a 6-atom Au cluster on bare InP(110), lowest form found, unreacted with the surface
functional: DFT (PBEsol)
remark: the same calculation in r2SCAN+rVV10 missed its lab check; rests on an intact structure that is metastable against reacting with the surface; the flat form isn't level
energy per atom relative to the bulk metal: 0.46 eV
binding energy per atom against free atoms (positive if bound): 3.27 eV
energy to split into adsorbed clusters of 4 and 2 atoms: 0.54 eV
energy to split into adsorbed clusters of 3 and 3 atoms: 0.49 eV

a 5-atom Fe cluster on a free monolayer of MoS2, with one top S in 16 missing, lowest form found, unreacted with the surface
functional: DFT (PBEsol)
remark: the same calculation in r2SCAN+rVV10 missed its lab check
energy per atom relative to the bulk metal: 1.46 eV
binding energy per atom against free atoms (positive if bound): 4.20 eV

Ni_5 adsorbed on TMS-functionalized α-cristobalite SiO2(101) (2.4 O-TMS and 2.4 OH groups per nm²), most stable structure located, not reacted with the substrate
functional: r2SCAN+rVV10
remark: this method missed its lab check; may include a change of the surface itself; an atom lies within the surface; rests on an intact structure that is metastable against reacting with the surface
energy per atom relative to the bulk metal: 2.21 eV
binding energy per atom against free atoms (positive if bound): 2.64 eV
energy to split into adsorbed clusters of 3 and 2 atoms: 2.37 eV

4-atom Pd cluster on the bare, p(2×2)-reconstructed Si(100) surface with buckled dimers, most stable structure located, not reacted with the substrate
functional: DFT (PBEsol)
remark: the same calculation in r2SCAN+rVV10 missed its lab check; rests on an intact structure that is metastable against reacting with the surface; the flat form isn't level
energy per atom relative to the bulk metal: -0.22 eV
binding energy per atom against free atoms (positive if bound): 4.66 eV
energy to split into adsorbed clusters of 2 and 2 atoms: 0.32 eV

a 6-atom Pd cluster on W(110), with half a layer of O in threefold hollows (2×1), lowest form found, unreacted with the surface
functional: RPBE
remark: the same calculation in r2SCAN+rVV10 missed its lab check; a larger cell may hold a lower, longer shape; this method wrongly makes the bulk metal magnetic; the flat form isn't level
energy per atom relative to the bulk metal: 0.30 eV

adsorbed cobalt cluster of 4 atoms on clean α-MoO3(010), most stable structure located, not reacted with the substrate
functional: r2SCAN+rVV10
remark: this method missed its lab check; may include a change of the surface itself; an atom lies within the surface; the flat form isn't level; the reference is hcp Co, though this method puts fcc lower
energy per atom relative to the bulk metal: 0.96 eV

adsorbed nickel cluster of 4 atoms on single-layer MoTe2, most stable structure located, not reacted with the substrate
functional: rev-vdW-DF2
remark: the same calculation in r2SCAN+rVV10 missed its lab check; an atom lies within the surface; rests on an intact structure that is metastable against reacting with the surface; the flat form isn't level
energy per atom relative to the bulk metal: 1.03 eV
energy to split into adsorbed clusters of 2 and 2 atoms: 0.80 eV

Mo_3 cluster on the clean m-ZrO2(-111) surface, most stable structure located, not reacted with the substrate
functional: r2SCAN+rVV10
remark: this method missed its lab check; a much lower form may have been missed; the flat form isn't level
energy per atom relative to the bulk metal: 2.88 eV
binding energy per atom against free atoms (positive if bound): 3.11 eV

3-atom niobium cluster on the bare (110) surface of rutile TiO2, most stable structure located, not reacted with the substrate
functional: rev-vdW-DF2
remark: the same calculation in r2SCAN+rVV10 missed its lab check; rests on an intact structure that is metastable against reacting with the surface; depends on the slab's thickness
energy per atom relative to the bulk metal: 1.68 eV

3-atom Pd cluster on β-Si3N4(10-10) with 4.5 NH2 and 4.5 NH per nm², most stable structure located, not reacted with the substrate
functional: r2SCAN+rVV10
remark: this method missed its lab check; this method wrongly makes the bulk metal magnetic; the flat form isn't level
energy per atom relative to the bulk metal: 2.04 eV